Calculated properties

crystal & symmetry & theory & mh* (harmonic average over directions) [m0] & maximum zone-centre vibrational frequency of the computational cell [cm⁻¹] & formation energy referenced to the Cm phases of In2TeSe and In2TeS [meV/atom] \\
\hline
In6Te3SeS2 & P1 & r²SCAN+D3(BJ) & 0.296 & 263.0 & -0.191 \\